Computed values

We ran DFT-PBEsol on an aluminum atom occupying a tin lattice site (AlSn) in tetragonal La₂Ga₂Sn (P4/mbm) (1 of 6 replaced) and found that its substitution energy is 0.71 eV.
When a silver atom occupying a lead lattice site (AgPb) in trigonal PbHgSSe (P3m1) (1 of 9 replaced) is calculated with hybrid DFT (HSE06), the substitution energy is 1.68 eV.
When an iodine atom occupying an astatine lattice site (IAt) in cubic Fr₂ThAt₆ (Fm3̄m) (1 of 24 replaced) is calculated with DFT-PBEsol, the substitution energy is -0.37 eV.
When Ti substituting for Hf in Hf2Ge (I4/mcm) (1 in 16) is calculated with vdW-DF2 (remark: doubtful: it includes the strain energy of another functional's geometry), the substitution energy is 0.25 eV.
When a copper atom occupying a silver lattice site (CuAg) in orthorhombic AgCNS (Pnnm) (1 of 8 replaced) is calculated with DFT-PBEsol, the substitution energy is -0.27 eV.
When an iridium atom occupying a silicon lattice site (IrSi) in beta1-Ni₃Si (1 of 8 replaced) is calculated with r2SCAN+SOC, the substitution energy is 2.74 eV.
When As substituting for Cd in rock-salt CdS (Fm-3m) (1 in 27) is calculated with DFT-PBEsol (remark: doubtful), the substitution energy is 0.86 eV.
When V substituting for Nb in NbSi (P213) (1 in 16) is calculated with vdW-DF3-opt2 (remark: doubtful: it includes the strain energy of another functional's geometry), the substitution energy is 0.28 eV.
When a lead atom occupying a silver lattice site (PbAg) in orthorhombic TiMo₅IrAg (Pmm2) (1 of 4 replaced) is calculated with hybrid DFT (HSE06), the substitution energy is -0.12 eV.
When a germanium atom occupying a tin lattice site (GeSn) in rhombohedral Ag₃SnSe₃ (R3̄) (1 of 4 replaced) is calculated with SOGGA (remark: doubtful: it includes the strain energy of another functional's geometry), the substitution energy is 0.72 eV.
When Mg substituting for Al in In3GaAl2N6 (C2) (1 in 8) is calculated with hybrid DFT (HSE06) (remark: doubtful: a missing or small moment may come from starting with too little spin, or none), the substitution energy is 3.65 eV.
When a zinc atom occupying a silicon lattice site (ZnSi) in trigonal TiSi₂ (P3₂12) (1 of 18 replaced) is calculated with DFT (r2SCAN), the substitution energy is 1.33 eV.
We ran hybrid DFT (HSE06) on a phosphorus atom occupying an oxygen lattice site (P_O) (site 1 of 5) in InVO₄-I (1 of 32 replaced) and found that its substitution energy is 6.19 eV.
We ran PET-OMat-S (machine-learned potential) on a rhenium atom occupying a zinc lattice site (ReZn) in chalcopyrite ZnGeAs₂ (1 of 8 replaced) and found that its substitution energy is 2.66 eV.
When a platinum atom occupying a palladium lattice site (PtPd) in trigonal PdAu₃Ag₅Sn₃ (P3m1) (1 of 4 replaced) is calculated with hybrid DFT (HSE06), the substitution energy is 0.24 eV.
When a lead atom occupying an aluminum lattice site (PbAl) (site 1 of 3) in rhombohedral Mg₅Al₉ (R3̄m) (1 of 36 replaced) is calculated with DFT-PBEsol, the substitution energy is 0.53 eV.